Computed values

When Sr3La2Pt4Zn2 [P-3m1] is calculated with r²SCAN+rVV10, the spectral position of the reflectivity minimum is 400 nm and the reflectance R(λ_dip) is 27 %.
When Sc4Pd2Cu3 [C2/m] is calculated with r2SCAN, the spectral position of the reflectivity minimum is 480 nm and the reflectance R(λ_dip) is 37 %.
When Zr4IrSi [P4/mcc] is calculated with r2SCAN, the spectral position of the reflectivity minimum is 450 nm and the reflectance R(λ_dip) is 43 %.
We ran r2SCAN on Sc2HfZrP4 [P2/m] and found that its spectral position of the reflectivity minimum is 670 nm and its reflectance R(λ_dip) is 31 %.
When DyPdPb [P-62m] is calculated with r2SCAN, the spectral position of the reflectivity minimum is 480 nm and the reflectance R(λ_dip) is 43 %.
We ran r²SCAN+rVV10 on NaGaGeTe3 [Cmcm] and found that its spectral position of the reflectivity minimum is 480 nm and its reflectance R(λ_dip) is 42 %.
We ran r2SCAN on V2MnCoIr2Al2 [P-4m2] and found that its spectral position of the reflectivity minimum is 580 nm and its reflectance R(λ_dip) is 46 %.
When YRhSi [Pnma] is calculated with r2SCAN, the spectral position of the reflectivity minimum is 650 nm and the reflectance R(λ_dip) is 42 %.
When Hf5Ru4Cu [P4/mmm] is calculated with r2SCAN, the spectral position of the reflectivity minimum is 420 nm and the reflectance R(λ_dip) is 42 %.
When Sr2Ag3Al4Si [P-4m2] is calculated with r2SCAN, the spectral position of the reflectivity minimum is 460 nm and the reflectance R(λ_dip) is 49 %.
We ran r²SCAN+rVV10 on AuAlSe2 [P21/m] and found that its spectral position of the reflectivity minimum is 520 nm and its reflectance R(λ_dip) is 18 %.
When TiCu4Zn [F-43m] is calculated with r2SCAN, the spectral position of the reflectivity minimum is 570 nm and the reflectance R(λ_dip) is 58 %.
We ran r²SCAN+U on MnRh2IrO8 [Cmmm] and found that its spectral position of the reflectivity minimum is 530 nm and its reflectance R(λ_dip) is 27 %.
When Zr5TiRh6 [C2/m] is calculated with r2SCAN, the spectral position of the reflectivity minimum is 420 nm and the reflectance R(λ_dip) is 45 %.
We ran r2SCAN on SrMgZn10 [Pmmm] and found that its spectral position of the reflectivity minimum is 610 nm and its reflectance R(λ_dip) is 66 %.
We ran r2SCAN on Sc6PtSb2 [P-62m] and found that its spectral position of the reflectivity minimum is 500 nm and its reflectance R(λ_dip) is 35 %.